DFT results

- monoclinic BaSr2WO6 (P2_1/c): DFT-r2SCAN energy spacing of the two uppermost valence bands 0.00 eV
- orthorhombic HfNiSi3 (Cmmm): DFT-r2SCAN average QTAIM atomic volume of Hf 13.8 Å³, average QTAIM atomic volume of Ni 14.7 Å³, average QTAIM atomic volume of Si 15.0 Å³
- orthorhombic AgInSnSe4 (Imma): r²SCAN+rVV10 bulk elastic modulus 62 GPa
- RbBeAsO4 (Pna21): DFT-r2SCAN formation energy -2.1 eV/atom
- Sr3Rh7Cu2 (R-3m): DFT-r2SCAN shortest Rh–Cu bond length 2.57 Å, Rh–Rh nearest-neighbor distance 2.67 Å, shortest Sr–Cu bond length 3.10 Å, shortest Sr–Rh bond length 3.10 Å
- rhombohedral Y4MgAg2Au (R-3m): DFT-r2SCAN (remark: metallic, and in good metals electrons carry most of the heat) bulk/shear modulus ratio 2.57, longitudinal wave speed cL 3.90 km s⁻¹, shear sound velocity 1.97 km s⁻¹, Debye sound velocity vD 2.21 km s⁻¹, Debye temperature TD 227 K, minimum lattice thermal conductivity 0.52 W/m-K
- Ti5Ni4P4 (I4/m): DFT-r2SCAN imaginary dielectric function ε2 (interband only) at 0.5 eV 69, imaginary dielectric function ε2 (interband only) at 0.75 eV 42, imaginary dielectric function ε2 (interband only) at 1 eV 33, imaginary dielectric function ε2 (interband only) at 1.25 eV 29, imaginary dielectric function ε2 (interband only) at 1.5 eV 22, imaginary dielectric function ε2 (interband only) at 2 eV 17
- orthorhombic Fe3RhPd4 (Pmma): DFT-r2SCAN worst-axis ρ0λ 15.4 ×10⁻¹⁶ Ω m², charge-current spin polarization Pj 64 %